DFT results

HCOOH(a) → CHOH(a) + O(a) on Ru(0001) precovered with 1.3 2,3-dimethylbutadiene/nm², 1.59 nm² cell, dmbd: 2,3-dimethylbutadiene; rev-vdW-DF2 (remark: not checked against measurements; an adsorbed state may be short-lived); reaction energy (each species adsorbed separately) -0.62 eV
monoclinic hafnium(IV) oxide (P2<sub>1</sub>/c), Ta<sub>Hf</sub>-H<sub>i</sub> associate, charge +1, spin 1/2, about C1 symmetry, nucleus: Ta with 7 O at 2.06 to 2.19 Å and 1 H at 2.35 Å, part of the defect and with the most spin; HSE06 (remark: transition-metal guests' couplings missed their lab check; this charge is never the stable one; much of the isotropic part may be the PAW potential's error; the PAW potential made test molecules' isotropic parts too large; the orbital term is left out, and may be large; the isotropic part lacks core polarization; in a test radical the isotropic part was over 25% off the all-electron value); principal ¹⁸¹Ta hyperfine value (smallest in size) -376 MHz; principal ¹⁸¹Ta hyperfine value (middle in size) -428 MHz; principal ¹⁸¹Ta hyperfine value (largest in size) -610 MHz